Simulation summary

According to EAM (force field), FeNi2 (No. 139) has a Voigt–Reuss–Hill shear modulus of 140.1 GPa, a modulus of elasticity (Hill average) of 359.7 GPa, a stiffness matrix element C11 of 447.4 GPa, a stiffness matrix element C12 of 106.0 GPa, a stiffness matrix element C13 of 257.3 GPa and a stiffness matrix element C33 of 393.6 GPa. According to GGA-PBE, Ru2GeSi (P21) has a Voigt–Reuss–Hill shear modulus of 90.10 GPa and a modulus of elasticity (Hill average) of 233.0 GPa. According to PET-MAD-S 1.6+D3(BJ) (machine-learned potential), Bi4S4Br3Cl (Pm) has a Voigt–Reuss–Hill shear modulus of 12.29 GPa, a modulus of elasticity (Hill average) of 31.35 GPa, a maximum zone-centre vibrational frequency of the computational cell of 298.1 cm-1, a BiSBr–BiSCl mixing energy (Pnma endmembers as reference) of 1.063 meV per atom and a νH of 0.276. According to rigid-ion Morse (force field), Mg2TiGeO6 (No. 146) has a Voigt–Reuss–Hill shear modulus of 84.60 GPa, a modulus of elasticity (Hill average) of 218.7 GPa, a maximum zone-centre vibrational frequency of the computational cell of 830.8 cm-1, a MgTiO3–MgGeO3 mixing energy (R-3 endmembers as reference) of 3.220 meV per atom, a νH of 0.292 and a longitudinal acoustic velocity (polycrystalline average) of 8.190 km s⁻¹. At the PET-OMat-S (machine-learned potential) level, CaF2-type cobalt disilicide shows a Voigt–Reuss–Hill shear modulus of 80.11 GPa, a modulus of elasticity (Hill average) of 209.0 GPa, a stiffness matrix element C11 of 254.1 GPa, a stiffness matrix element C12 of 139.7 GPa and a stiffness matrix element C44 of 100.4 GPa. Experimentally, it has a Young's modulus of 160 GPa, a C11 of 225 GPa (single crystal, 298 K, ultrasonic), a C12 of 138 GPa (single crystal, 298 K, ultrasonic) and a C44 of 84 GPa (single crystal, 298 K, ultrasonic). According to PET-OMAD-S+D3(BJ) (machine-learned potential), Hf2ZrS6 (C2/m) has a Voigt–Reuss–Hill shear modulus of 32.91 GPa and a modulus of elasticity (Hill average) of 80.83 GPa. According to GGA-PBEsol, K2PdAs2 (No. 63) has a Voigt–Reuss–Hill shear modulus of 12.33 GPa, a modulus of elasticity (Hill average) of 31.36 GPa, a νH of 0.272, a longitudinal acoustic velocity (polycrystalline average) of 3.121 km s⁻¹, a transverse wave speed cT in a polycrystalline solid of 1.748 km s⁻¹ and a θD from elastic constants of 191.8 K. At the PET-OMat-S (machine-learned potential) level, CoIr3 (Pm-3m) shows a Voigt–Reuss–Hill shear modulus of 167.9 GPa, a modulus of elasticity (Hill average) of 417.5 GPa, a mixing energy relative to Ir and Co in the Fm-3m structure of 33.81 meV per atom, a νH of 0.243, a longitudinal acoustic velocity (polycrystalline average) of 5.060 km s⁻¹ and a transverse wave speed cT in a polycrystalline solid of 2.947 km s⁻¹. At the PET-MAD-S 1.6 (machine-learned potential) level, YInSc2N4 (Pmm2) shows a Voigt–Reuss–Hill shear modulus of 124.1 GPa, a modulus of elasticity (Hill average) of 302.5 GPa, a maximum zone-centre vibrational frequency of the computational cell of 608.7 cm-1, an YScN2–InScN2 mixing energy (Pmmn endmembers as reference) of -1.288 meV per atom, a νH of 0.219 and a longitudinal acoustic velocity (polycrystalline average) of 7.710 km s⁻¹. According to PET-MAD-S 1.6 (machine-learned potential), zinc blende aluminium phosphide (No. 216) has a Voigt–Reuss–Hill shear modulus of 47.60 GPa, a modulus of elasticity (Hill average) of 119.1 GPa, a stiffness matrix element C11 of 122.1 GPa, a stiffness matrix element C12 of 58.57 GPa, a stiffness matrix element C44 of 62.42 GPa and a maximum zone-centre vibrational frequency of the computational cell of 433.8 cm-1. At the PET-OMAD-S (machine-learned potential) level, Au2CuSn3 (No. 164) shows a Voigt–Reuss–Hill shear modulus of 26.40 GPa, a modulus of elasticity (Hill average) of 71.79 GPa, a stiffness matrix element C11 of 109.8 GPa, a stiffness matrix element C12 of 73.91 GPa, a stiffness matrix element C13 of 62.65 GPa and a stiffness matrix element C33 of 153.2 GPa. At the GGA-PBE level, InAl3O6 (No. 146) shows a Voigt–Reuss–Hill shear modulus of 108.9 GPa, a modulus of elasticity (Hill average) of 276.6 GPa, a stiffness matrix element C11 of 385.5 GPa and a stiffness matrix element C12 of 150.6 GPa. According to PET-OMat-S (machine-learned potential), InGa2AsP2 (No. 9) has a Voigt–Reuss–Hill shear modulus of 38.64 GPa, a modulus of elasticity (Hill average) of 96.35 GPa, a maximum zone-centre vibrational frequency of the computational cell of 343.4 cm-1, a Ga3AsP2–In3AsP2 mixing energy (Cc endmembers as reference) of 14.54 meV per atom, a νH of 0.247 and a Vickers hardness (empirical model) of 5.834 GPa. At the MACE-MPA-0 (machine-learned potential) level, molybdenum diphosphide (No. 12) shows a Voigt–Reuss–Hill shear modulus of 88.65 GPa and a modulus of elasticity (Hill average) of 225.9 GPa. According to SevenNet-l3i5 (machine-learned potential), GeCN2O (No. 9) has a Voigt–Reuss–Hill shear modulus of 89.53 GPa, a modulus of elasticity (Hill average) of 210.1 GPa and a maximum zone-centre vibrational frequency of the computational cell of 1022 cm-1. At the rVV10 level, W2CrMoO12 (No. 8) shows a Voigt–Reuss–Hill shear modulus of 41.97 GPa, a modulus of elasticity (Hill average) of 101.8 GPa, a maximum zone-centre vibrational frequency of the computational cell of 1032 cm-1 and a νH of 0.213.